First-principles data

Ba5La3Te8 [R-3m]
functional: r²SCAN+rVV10
centroid of the occupied Te 5s PDOS (EF = 0): -11.81 eV
Te 5p electron count per atom (filled states): 5.0
centroid of the occupied Te 5p PDOS (EF = 0): -3.53 eV

RaYbAgSe3 [Cmcm]
functional: r²SCAN+rVV10
centroid of the occupied Se 4p PDOS (EF = 0): -2.00 eV

BiThTe [P4/nmm]
functional: r²SCAN+rVV10
centroid of the occupied Th 5f PDOS (EF = 0): -2.10 eV
Te 5s electron count per atom (filled states): 1.7
centroid of the occupied Te 5s PDOS (EF = 0): -12.28 eV
Te 5p electron count per atom (filled states): 4.4
centroid of the occupied Te 5p PDOS (EF = 0): -4.03 eV

YbCuBi [P6_3mc]
functional: DFT (r2SCAN)
centroid of the occupied Bi 6s PDOS (EF = 0): -11.91 eV
Bi 6p electron count per atom (filled states): 3.7
centroid of the occupied Bi 6p PDOS (EF = 0): -3.48 eV

BaNp2S4 [Cmcm]
functional: r²SCAN+rVV10
centroid of the occupied S 3p PDOS (EF = 0): -3.34 eV

Pu4C2Br5 [C2/m]
functional: r²SCAN+rVV10
centroid of the occupied Br 4p PDOS (EF = 0): -4.82 eV

CuSnP2 [I-42d]
functional: DFT (r2SCAN)
centroid of the occupied P 3p PDOS (EF = 0): -3.14 eV

La6BiAs4 [Cmcm]
functional: r²SCAN+rVV10
centroid of the occupied Bi 6p PDOS (EF = 0): -2.36 eV
As 4s electron count per atom (filled states): 1.5
centroid of the occupied As 4s PDOS (EF = 0): -10.40 eV
As 4p electron count per atom (filled states): 3.7
centroid of the occupied As 4p PDOS (EF = 0): -2.49 eV

K3U2TiS6 [C2/m]
functional: DFT (r2SCAN)
centroid of the occupied Ti 3d PDOS (EF = 0): -1.90 eV
S 3p electron count per atom (filled states): 4.8
centroid of the occupied S 3p PDOS (EF = 0): -3.81 eV

CuGe3As4 [Pmn2_1]
functional: DFT (r2SCAN)
centroid of the occupied As 4s PDOS (EF = 0): -11.94 eV
As 4p electron count per atom (filled states): 3.5
centroid of the occupied As 4p PDOS (EF = 0): -4.27 eV

Hf4ZnC2As [P-6m2]
functional: DFT (r2SCAN)
centroid of the occupied As 4s PDOS (EF = 0): -11.30 eV
As 4p electron count per atom (filled states): 3.7
centroid of the occupied As 4p PDOS (EF = 0): -3.26 eV

Y6AsTe5 [C2/m]
functional: r²SCAN+rVV10
centroid of the occupied Te 5s PDOS (EF = 0): -12.77 eV
Te 5p electron count per atom (filled states): 4.6
centroid of the occupied Te 5p PDOS (EF = 0): -4.43 eV

LaRu2GeC [Cmcm]
functional: DFT (r2SCAN)
centroid of the occupied Ge 4s PDOS (EF = 0): -9.17 eV
Ge 4p electron count per atom (filled states): 2.8
centroid of the occupied Ge 4p PDOS (EF = 0): -3.31 eV
C 2p electron count per atom (filled states): 2.9
centroid of the occupied C 2p PDOS (EF = 0): -4.14 eV

Y6Bi2SbTe3 [C2/m]
functional: r²SCAN+rVV10
centroid of the occupied Te 5p PDOS (EF = 0): -4.53 eV

Cu2SiTe4 [P-42m]
functional: r²SCAN+rVV10
centroid of the occupied Te 5p PDOS (EF = 0): -2.80 eV

Y4SbPTe2 [P2/m]
functional: r²SCAN+rVV10
centroid of the occupied P 3p PDOS (EF = 0): -3.39 eV
Te 5s electron count per atom (filled states): 1.6
centroid of the occupied Te 5s PDOS (EF = 0): -12.44 eV
Te 5p electron count per atom (filled states): 4.6
centroid of the occupied Te 5p PDOS (EF = 0): -4.07 eV

LaBiSb [Cmcm]
functional: r²SCAN+rVV10
centroid of the occupied Bi 6p PDOS (EF = 0): -2.71 eV
Sb 5s electron count per atom (filled states): 1.7
centroid of the occupied Sb 5s PDOS (EF = 0): -9.16 eV
Sb 5p electron count per atom (filled states): 3.3
centroid of the occupied Sb 5p PDOS (EF = 0): -2.65 eV

Y2ScAs2 [P4/mbm]
functional: DFT (r2SCAN)
centroid of the occupied As 4p PDOS (EF = 0): -3.44 eV

Cu6SnWS8 [P-4m2]
functional: DFT (r2SCAN)
centroid of the occupied W 5d PDOS (EF = 0): -3.92 eV
S 3p electron count per atom (filled states): 4.8
centroid of the occupied S 3p PDOS (EF = 0): -4.26 eV

Rb3ScTh2Te6 [C2/m]
functional: r²SCAN+rVV10
centroid of the occupied Th 5f PDOS (EF = 0): -2.79 eV
Te 5s electron count per atom (filled states): 1.7
centroid of the occupied Te 5s PDOS (EF = 0): -11.83 eV
Te 5p electron count per atom (filled states): 4.7
centroid of the occupied Te 5p PDOS (EF = 0): -3.52 eV

Cu2GeTe2S [Imm2]
functional: DFT (r2SCAN)
centroid of the occupied Te 5s PDOS (EF = 0): -11.72 eV
Te 5p electron count per atom (filled states): 4.5
centroid of the occupied Te 5p PDOS (EF = 0): -3.22 eV
S 3p electron count per atom (filled states): 4.6
centroid of the occupied S 3p PDOS (EF = 0): -4.51 eV

La8Sb3PTe4 [R-3m]
functional: r²SCAN+rVV10
centroid of the occupied Te 5p PDOS (EF = 0): -3.72 eV

Y4SbAsTe2 [P2/m]
functional: r²SCAN+rVV10
centroid of the occupied Te 5p PDOS (EF = 0): -4.24 eV

KAmSe4 [P4/nbm]
functional: r²SCAN+rVV10
centroid of the occupied Se 4p PDOS (EF = 0): -2.75 eV

LiCeBi2 [P4/nmm]
functional: r²SCAN+rVV10
centroid of the occupied Bi 6p PDOS (EF = 0): -1.97 eV

Y4GeBiTe2 [P2/m]
functional: r²SCAN+rVV10
centroid of the occupied Te 5p PDOS (EF = 0): -4.12 eV

U2AuSb4 [P-4m2]
functional: r²SCAN+rVV10
centroid of the occupied Sb 5s PDOS (EF = 0): -9.37 eV
Sb 5p electron count per atom (filled states): 3.3
centroid of the occupied Sb 5p PDOS (EF = 0): -2.84 eV

Ge5Te6 [C2/m]
functional: r²SCAN+rVV10
centroid of the occupied Te 5p PDOS (EF = 0): -2.82 eV

Ga2GeTe4 [I-42m]
functional: r²SCAN+rVV10
centroid of the occupied Ge 4p PDOS (EF = 0): -3.86 eV
Te 5s electron count per atom (filled states): 1.7
centroid of the occupied Te 5s PDOS (EF = 0): -11.86 eV
Te 5p electron count per atom (filled states): 4.2
centroid of the occupied Te 5p PDOS (EF = 0): -3.41 eV

Hf2Ta4C3As3 [C2/c]
functional: DFT (r2SCAN)
centroid of the occupied As 4s PDOS (EF = 0): -12.01 eV
As 4p electron count per atom (filled states): 3.7
centroid of the occupied As 4p PDOS (EF = 0): -4.02 eV

Nb2NiSe2S4 [C2/m]
functional: r²SCAN+rVV10
centroid of the occupied S 3p PDOS (EF = 0): -3.52 eV

Y6SbTe3Se2 [C2/m]
functional: r²SCAN+rVV10
centroid of the occupied Te 5s PDOS (EF = 0): -12.72 eV
Te 5p electron count per atom (filled states): 4.6
centroid of the occupied Te 5p PDOS (EF = 0): -4.34 eV
Se 4p electron count per atom (filled states): 4.5
centroid of the occupied Se 4p PDOS (EF = 0): -5.33 eV